Calculations on the reaction BH3* → BH2* + H* on Mo(110) precovered with 10.7 O per nm² (1.12 nm² cell) with r²SCAN+rVV10//rev-vdW-DF2 (remark: the same calculation in rev-vdW-DF2 missed its lab check on clean surfaces' barriers; the layer rearranges into a higher form than its reference, and a lower one may exist; the layer rearranges into a lower form than its reference; the layer has a lower arrangement that the search missed; the barrier may be far too high, as the path may not begin at the reactant's lowest pose; the barrier may be too low, as DFT didn't follow the whole path) yield a transition-state energy relative to the separately adsorbed products of 1.15 eV.

With r²SCAN on r²SCAN+rVV10 geometries, we obtain for a C atom (in C12H33N4Ti; bonded to 2 H, N and C; C-N 1.49 Å, C-C 1.52 Å) of reacted Ti(NEtMe)4 (turned into C12H33N4Ti (with H from the slab, on O)) on α-cristobalite SiO2(101) surface with 4.9 single silanol groups per nm² (areal coverage of 0.61 per square nanometer) (remark: other products may be lower) a ground-state q_Bader(C) of 0.32 e, a Bader atomic charge q(C) in the core-hole final state, hole charge counted of -0.74 e and a Bader electrons gained by the adsorbate upon core-hole creation (overestimates the charge transfer) of 0.05.

Calculations on the reaction O-H* + GeCl4 → O-GeCl3* + HCl on a-Si2N2O with mixed termination (1.7 NH2 + 3.4 OH + 3.4 NH per nm²) (surface cell area 1.18 nm²) with ωB97M-V//r²SCAN+rVV10 (remark: not checked against measurements; its edge-sharing tetrahedra may be unusually reactive; one patch of a glass that a learned potential made; the slab has a lower form) yield an overall reaction energy, separated reactants to separated products of -0.18 eV.

With HSE, we obtain for a substitutional nitrogen impurity (N_O) in amorphous In-Ga-Zn-O of composition In:Ga:Zn = 1:3:2 (O site, d(Ga–O) = 1.86, 1.89 Å and d(In–O) = 2.19 Å in the defect-free cell) (remark: a learned potential made the glass; not checked against measurements, and a related check on crystals missed; a single hole may be bound too weakly; one site in one model; includes a lasting rearrangement of the glass) a correlation energy U of -0.94 eV.

With B2GP-PLYP-D3(BJ)//ωB97X-D3(BJ), we obtain for the gas-phase dissociative ionization e⁻ + OiPr → iPr⁺ + O + 2 e⁻ (parent molecule: isopropoxyl radical) (remark: not checked against measurements) a thermodynamic energy threshold E_thr at 0 K of 11.12 eV.

With transition-state theory on r²SCAN+rVV10 (no better than guessing on published processes), we obtain for the initial uptake of tricarbonyl(trimethylenemethane)ruthenium after the inhibitor iodoethane (100 Pa; a full layer wherever it stays) on bare Ru(0001) versus amorphous SiO2 with 4.1 OH per nm² (precursor at 10 Pa) (remark: this method missed its lab check on sticking probabilities; first steps on ideal surfaces, not a film's selectivity; one patch of a glass that a learned potential made; the limits are for a further step that takes 1 s or no time; the reference surface relaxed to a lower form; the slab has a lower form; this approach missed its lab check on selectivity; uptake on Ru(0001) is rough) a log10 uptake-rate ratio, Ru(0001) over SiO2, at 250 °C (lower bound) of -3.1, a log10 uptake-rate ratio, Ru(0001) over SiO2, at 350 °C (lower bound) of -2.4, an upper bound on log10 of the uptake-rate ratio, Ru(0001) to SiO2, at 250 °C of -1.6 and an upper bound on log10 of the uptake-rate ratio, Ru(0001) to SiO2, at 350 °C of 0.9.

With B2GP-PLYP-D3(BJ)//ωB97X-D3(BJ), we obtain for the gas-phase dissociative ionization e⁻ + CuCl(NMe3) → CuCl + NMe3⁺ + 2 e⁻ (remark: not checked against measurements) a thermodynamic energy threshold E_thr at 0 K of 9.73 eV.

With HSE06 on r²SCAN geometries, we obtain for a Ga atom (neighbours O at 1.80, 1.83 and 1.90 Å; nearest metal In at 2.95 Å; 2.37 Å from the defect) with the most spin in its sphere at an O vacancy (charge +1; the missing O was bonded to 1 In, 1 Ga and 1 Zn; nearest metals Zn at 2.1 Å, In at 2.4 Å, Ga at 2.4 Å, Ga at 2.6 Å and Zn at 3.2 Å) in amorphous mixed oxide of indium, gallium and zinc in the atomic proportions 3:2:1 (remark: not checked against measurements; a learned potential made the glass; this method's Ga and In couplings were 30 to 70% too small in two measured radicals; the isotropic part lacks core polarization; this form is never the stable one in HSE06) a ⁶⁹Ga isotropic hyperfine coupling constant of 1227 MHz, a ⁶⁹Ga principal hyperfine coupling (smallest in magnitude) of 1162 MHz, an intermediate-magnitude ⁶⁹Ga A-tensor principal component of 1164 MHz and a principal value of A(⁶⁹Ga) with the largest magnitude of 1354 MHz.

Calculations on one V atom on a free-standing 1H-WSe2 monolayer with a top-bottom Se vacancy pair at the closest possible separation with r²SCAN+rVV10 (remark: this method missed its lab check) yield a −ΔE_ads at the most stable site, relative to the free atom of 3.46 eV, an energy of the transition state for crossing the sheet, with the free atom as zero of -1.48 eV, an energy at the most stable site relative to bulk V of 1.45 eV, an energy relative to bulk V at the transition state for passing through of 3.43 eV, an energy of the lowest-energy site referenced to the adatom on the pristine sheet of -1.92 eV and an energy at the through-sheet saddle point with respect to an adatom on the defect-free sheet of 0.06 eV.

Calculations on the 180° domain wall on (010) in polar orthorhombic (Pca21) Hf0.5Zr0.5O2 (with the tetragonal pattern reversed and the polar layers in register, which is locally Pbca, cations ordered in planes that alternate along c, at -2% biaxial strain across the polar axis) with HSE06 on r²SCAN+rVV10 geometries (remark: not checked against measurements) yield a γDW of -50.9 mJ/m² and an areal energy barrier for the whole domain wall to move by one step, oxygen not leaving its cation tetrahedron of 410.9 mJ/m².

Calculations on RuCp adsorbed on Ru(0001) precovered with 3.9 CN per nm² (1.02 nm² cell) with rev-vdW-DF2 (remark: this method missed its lab check on clean surfaces) yield a ΔEf (vs. Ru(s), CH4(g), H2(g)) of 4.59 eV and an adsorption energy relative to that on the clean surface (positive = destabilized) of -0.36 eV.

With transition-state theory on PBE0-D3(BJ), we obtain for the gas-phase reaction GeBr4 + NH3 → GeBr3(NH2) + HBr (remark: not checked against measurements; the barrier from the reactants' complex may be much higher) a log10 of the rate per molecule in s⁻¹ at a co-reactant partial pressure of 100 Pa and 200 °C of -4.1, a log10 of the rate per molecule in s⁻¹ at a co-reactant partial pressure of 100 Pa and 300 °C of -2.9 and a log10 of the rate per molecule in s⁻¹ at a co-reactant partial pressure of 100 Pa and 400 °C of -2.1.